{"formula": "ZnGaAlSe4", "sg": "I-4", "xc": "DFT-r2SCAN", "elastic constant (C11) [GPa]": 65.1, "elastic constant (C12) [GPa]": 30.5, "elastic constant (C13) [GPa]": 34.8, "elastic constant (C33) [GPa]": 70.8, "elastic constant (C44) [GPa]": 38.3, "elastic constant (C66) [GPa]": 37.0}
{"formula": "Sc2InP", "sg": "R-3m", "xc": "DFT-r2SCAN", "elastic constant (C11) [GPa]": 129, "elastic constant (C12) [GPa]": 39.9, "elastic constant (C13) [GPa]": 47.2, "elastic constant (C33) [GPa]": 130, "elastic constant (C44) [GPa]": 48.4, "elastic constant (C14) [GPa]": 21.7}
{"formula": "K2Na2Eu4Ta2O13", "sg": "C2/c", "xc": "DFT-r2SCAN", "elastic constant (C11) [GPa]": 133, "elastic constant (C12) [GPa]": 52.6, "elastic constant (C13) [GPa]": 61.7, "elastic constant (C22) [GPa]": 199, "elastic constant (C23) [GPa]": 49.2, "elastic constant (C33) [GPa]": 165}
{"formula": "CuCoF6", "sg": "P-1", "xc": "r2SCAN+U", "elastic constant (C45) [GPa]": -3.6, "elastic constant (C46) [GPa]": -0.1, "elastic constant (C56) [GPa]": -27.7}
{"formula": "NbCo6Ga5", "sg": "Cmmm", "xc": "DFT-r2SCAN", "elastic constant (C11) [GPa]": 315, "elastic constant (C12) [GPa]": 80.9, "elastic constant (C13) [GPa]": 139, "elastic constant (C22) [GPa]": 303, "elastic constant (C23) [GPa]": 133, "elastic constant (C33) [GPa]": 295}
{"formula": "PdH2S4O14", "sg": "P21/c", "xc": "r2SCAN+rVV10", "elastic constant (C46) [GPa]": 1.8}
{"formula": "CoWTeO6", "sg": "P21212", "xc": "r2SCAN+U+rVV10", "elastic constant (C11) [GPa]": 188, "elastic constant (C12) [GPa]": 86.0, "elastic constant (C13) [GPa]": 36.2, "elastic constant (C22) [GPa]": 171, "elastic constant (C23) [GPa]": 19.0, "elastic constant (C33) [GPa]": 98.2}
{"formula": "Co4Ir5", "sg": "Immm", "xc": "DFT-r2SCAN", "elastic constant (C11) [GPa]": 560, "elastic constant (C12) [GPa]": 111, "elastic constant (C13) [GPa]": 210, "elastic constant (C22) [GPa]": 467, "elastic constant (C23) [GPa]": 259, "elastic constant (C33) [GPa]": 358}
{"formula": "Ti3V4Mo2", "sg": "C2/m", "xc": "DFT-r2SCAN", "elastic constant (C44) [GPa]": 42.4, "elastic constant (C55) [GPa]": 56.5, "elastic constant (C66) [GPa]": 56.1, "elastic constant (C15) [GPa]": 12.1, "elastic constant (C25) [GPa]": 8.5, "elastic constant (C35) [GPa]": -13.1}
{"formula": "Y2AgO2", "sg": "I4/mmm", "xc": "DFT-r2SCAN", "elastic constant (C11) [GPa]": 154, "elastic constant (C12) [GPa]": 72.5, "elastic constant (C13) [GPa]": 44.4, "elastic constant (C33) [GPa]": 128, "elastic constant (C44) [GPa]": 18.9, "elastic constant (C66) [GPa]": 82.6}
{"formula": "MgRh4Zn2Si", "sg": "P4/mmm", "xc": "DFT-r2SCAN", "elastic constant (C11) [GPa]": 332, "elastic constant (C12) [GPa]": 122, "elastic constant (C13) [GPa]": 132, "elastic constant (C33) [GPa]": 276, "elastic constant (C44) [GPa]": 103, "elastic constant (C66) [GPa]": 89.6}
{"formula": "MgGa2Sn", "sg": "P4/mmm", "xc": "DFT-r2SCAN", "elastic constant (C11) [GPa]": 64.6, "elastic constant (C12) [GPa]": 51.5, "elastic constant (C13) [GPa]": 45.4, "elastic constant (C33) [GPa]": 74.4, "elastic constant (C44) [GPa]": 14.8, "elastic constant (C66) [GPa]": 3.4}
{"formula": "ScZrAsP", "sg": "P4/mmm", "xc": "DFT-r2SCAN", "elastic constant (C11) [GPa]": 211, "elastic constant (C12) [GPa]": 102, "elastic constant (C13) [GPa]": 38.6, "elastic constant (C33) [GPa]": 272, "elastic constant (C44) [GPa]": 55.2, "elastic constant (C66) [GPa]": 117}
{"formula": "Ca3LaMg4", "sg": "P4/mmm", "xc": "DFT-r2SCAN", "elastic constant (C11) [GPa]": 36.0, "elastic constant (C12) [GPa]": 26.3, "elastic constant (C13) [GPa]": 22.8, "elastic constant (C33) [GPa]": 37.1, "elastic constant (C44) [GPa]": 26.9, "elastic constant (C66) [GPa]": 30.0}
{"formula": "Mo2Ni6P3", "sg": "Pmmn", "xc": "DFT-r2SCAN", "elastic constant (C11) [GPa]": 303, "elastic constant (C12) [GPa]": 204, "elastic constant (C13) [GPa]": 206, "elastic constant (C22) [GPa]": 343, "elastic constant (C23) [GPa]": 169, "elastic constant (C33) [GPa]": 350}
{"formula": "RbK2TlBr4", "sg": "P2/m", "xc": "r2SCAN+rVV10", "elastic constant (C44) [GPa]": 15.0, "elastic constant (C55) [GPa]": 15.1, "elastic constant (C66) [GPa]": 9.2, "elastic constant (C15) [GPa]": -7.9, "elastic constant (C25) [GPa]": 7.9, "elastic constant (C35) [GPa]": 0.0}
{"formula": "PtAlTe4", "sg": "C2/m", "xc": "r2SCAN+rVV10", "elastic constant (C46) [GPa]": -18.4}
{"formula": "La5Pd", "sg": "Cmmm", "xc": "DFT-r2SCAN", "elastic constant (C44) [GPa]": 19.4, "elastic constant (C55) [GPa]": 11.5, "elastic constant (C66) [GPa]": 12.6}
{"formula": "Cr2TaSe6", "sg": "C2/m", "xc": "r2SCAN+rVV10", "elastic constant (C44) [GPa]": 25.6, "elastic constant (C55) [GPa]": 23.6, "elastic constant (C66) [GPa]": 19.7, "elastic constant (C15) [GPa]": 11.0, "elastic constant (C25) [GPa]": 0.8, "elastic constant (C35) [GPa]": 19.9}
{"formula": "Ba2MgIn6", "sg": "P-3m1", "xc": "DFT-r2SCAN", "elastic constant (C11) [GPa]": 60.2, "elastic constant (C12) [GPa]": 25.1, "elastic constant (C13) [GPa]": 25.1, "elastic constant (C33) [GPa]": 71.6, "elastic constant (C44) [GPa]": 23.3, "elastic constant (C14) [GPa]": 3.3}
{"formula": "Ba2MgAu4Ge3", "sg": "P-4m2", "xc": "DFT-r2SCAN", "elastic constant (C11) [GPa]": 111, "elastic constant (C12) [GPa]": 36.6, "elastic constant (C13) [GPa]": 56.8, "elastic constant (C33) [GPa]": 90.7, "elastic constant (C44) [GPa]": 34.9, "elastic constant (C66) [GPa]": 19.7}
{"formula": "Bi3ScO6", "sg": "P21/c", "xc": "DFT-r2SCAN", "elastic constant (C44) [GPa]": 54.1, "elastic constant (C55) [GPa]": 67.3, "elastic constant (C66) [GPa]": 50.5, "elastic constant (C15) [GPa]": -4.0, "elastic constant (C25) [GPa]": -4.3, "elastic constant (C35) [GPa]": 17.5}
{"formula": "Mg4Ag2Zn3", "sg": "P-3m1", "xc": "DFT-r2SCAN", "elastic constant (C11) [GPa]": 129, "elastic constant (C12) [GPa]": 45.3, "elastic constant (C13) [GPa]": 27.5, "elastic constant (C33) [GPa]": 112, "elastic constant (C44) [GPa]": 17.8, "elastic constant (C14) [GPa]": -19.5}
{"formula": "Ca2NbWO6", "sg": "P21/c", "xc": "r2SCAN+U", "elastic constant (C46) [GPa]": 7.7}
{"formula": "IrZn", "sg": "C2/m", "xc": "DFT-r2SCAN", "elastic constant (C44) [GPa]": 92.0, "elastic constant (C55) [GPa]": 88.9, "elastic constant (C66) [GPa]": 61.4, "elastic constant (C15) [GPa]": 5.8, "elastic constant (C25) [GPa]": -20.2, "elastic constant (C35) [GPa]": -2.9}
{"formula": "TaRuGa", "sg": "P-62m", "xc": "DFT-r2SCAN", "elastic constant (C11) [GPa]": 362, "elastic constant (C12) [GPa]": 205, "elastic constant (C13) [GPa]": 145, "elastic constant (C33) [GPa]": 314, "elastic constant (C44) [GPa]": 86.0}
{"formula": "HfIrCu", "sg": "Cmcm", "xc": "DFT-r2SCAN", "elastic constant (C44) [GPa]": 61.4, "elastic constant (C55) [GPa]": 94.2, "elastic constant (C66) [GPa]": 67.1}
{"formula": "La2CoO5", "sg": "P1", "xc": "r2SCAN+U", "elastic constant (C11) [GPa]": 127, "elastic constant (C12) [GPa]": 71.5, "elastic constant (C13) [GPa]": 67.2, "elastic constant (C22) [GPa]": 145, "elastic constant (C23) [GPa]": 60.3, "elastic constant (C33) [GPa]": 162}
{"formula": "TiRhCuIn", "sg": "F-43m", "xc": "DFT-r2SCAN", "elastic constant (C11) [GPa]": 187, "elastic constant (C12) [GPa]": 149, "elastic constant (C44) [GPa]": 60.9}
{"formula": "Sr2YAgS4", "sg": "P2/m", "xc": "DFT-r2SCAN", "elastic constant (C46) [GPa]": 5.6}
{"formula": "SrCa2Mg2Ga2", "sg": "R-3m", "xc": "DFT-r2SCAN", "elastic constant (C11) [GPa]": 74.3, "elastic constant (C12) [GPa]": 18.9, "elastic constant (C13) [GPa]": 14.5, "elastic constant (C33) [GPa]": 42.8, "elastic constant (C44) [GPa]": 24.3, "elastic constant (C14) [GPa]": -3.9}
{"formula": "GaV3O8", "sg": "Cm", "xc": "r2SCAN+U", "elastic constant (C46) [GPa]": -3.0}